DFT results

DFT (PBEsol) predicts that Pd2Au3Ag (space group C2/m) (-0.5% biaxial strain in the (001) plane) has a cell volume per atom of 16.0 Å³/atom. DFT (PBE) gives tetragonal TiTa (space group P4/mmm, no. 123) a cell volume per atom of 17.9 Å³/atom. PET-OMAD-S (machine-learned potential) gives trigonal AlB$_2$P$_3$ (space group P3m1, no. 156) a cell volume per atom of 14.2 Å³/atom. PET-MAD-S 1.6 (machine-learned potential) predicts that orthorhombic CuGaAl (space group Fmmm, no. 69) has a cell volume per atom of 14.7 Å³/atom. PET-OMat-S (machine-learned potential) predicts that orthorhombic TiNbTa$_2$Si$_8$ (space group C222, no. 21) (-1.2% equibiaxial strain in (010)) has a cell volume per atom of 14.4 Å³/atom. DFT (PBEsol) gives cubic YTiFe$_4$ (space group F$\bar{4}$3m, no. 216) (remark: doubtful) a cell volume per atom of 13.9 Å³/atom. DFT (PBE) gives AlCd2NbS6 (space group R3, No. 146) a cell volume per atom of 21.6 Å³/atom. DFT (PBEsol) predicts that CuAu-ordered Ga2PAs (space group P-4m2) has a cell volume per atom of 21.4 Å³/atom. MACE-MPA-0 (machine-learned potential) predicts that orthorhombic Ag$_3$Cu$_3$Sn$_2$ (space group Pmm2, no. 25) (under an applied pressure of 2.5 GPa) has a cell volume per atom of 16.6 Å³/atom. MS2 predicts that cubic SnSi$_7$ (space group P$\bar{4}$3m, no. 215) (-0.5% equibiaxial strain in (001)) has a cell volume per atom of 21.5 Å³/atom. DFT (PBE) gives orthorhombic TiPb$_2$TaO$_6$ (space group Pmm2, no. 25) a cell volume per atom of 13.1 Å³/atom. DFT (PBEsol) predicts that Ba2SrTi3O9 (space group Cmmm) (-3% biaxial strain in the (001) plane) has a cell volume per atom of 11.9 Å³/atom. PET-OMAD-S (machine-learned potential) gives tetragonal In$_2$GaAs$_3$ (space group I$\bar{4}$m2, no. 119) a cell volume per atom of 26.3 Å³/atom. DFT (LDA) predicts that monoclinic AlBN$_2$ (space group Cm, no. 8) has a cell volume per atom of 9.8 Å³/atom. GFN1-xTB (tight binding) gives cubic Ga$_4$SbAs$_3$ (space group P$\bar{4}$3m, no. 215) (uniaxially strained by +3% along [110]) a cell volume per atom of 25.6 Å³/atom. DFT (PBE) predicts that rhombohedral In$_4$GaSb$_5$ (space group R3m, no. 160) (under an applied pressure of 1.5 GPa) has a cell volume per atom of 34.0 Å³/atom. rev-vdW-DF2 gives hexagonal In$_2$Ga (space group P$\bar{6}$2m, no. 189) a cell volume per atom of 24.9 Å³/atom. CHGNet 0.3.0+D3(BJ) (machine-learned potential) predicts that trigonal Zr$_2$GeSiO$_8$ (space group P3, no. 143) (uniaxially strained by +1.5% along [11$\bar{2}$0]) has a cell volume per atom of 24.3 Å³/atom. DFT (LDA) gives orthorhombic NbMo$_3$S$_8$ (space group Pmm2, no. 25) (+2.4% equibiaxial strain in (010)) a cell volume per atom of 17.8 Å³/atom. AM05 gives rhombohedral Li$_7$TaO$_6$ (space group R3, no. 146) (uniaxially strained by +4.5% along [0001]) a cell volume per atom of 9.5 Å³/atom. PET-OMat-S (machine-learned potential) gives orthorhombic SrY$_2$CoO$_5$ (space group Immm, no. 71) (-2.4% equibiaxial strain in (001)) a cell volume per atom of 13.1 Å³/atom. DFT (LDA) predicts that BiGeSbTe4 (space group R3m, No. 160) has a cell volume per atom of 30.4 Å³/atom. DFT (LDA) predicts that Ge3SiO8 (space group R-3) has a cell volume per atom of 8.2 Å³/atom. PET-OMat-S (machine-learned potential) gives orthorhombic Ru$_3$Co (space group Immm, no. 71) a cell volume per atom of 13.3 Å³/atom.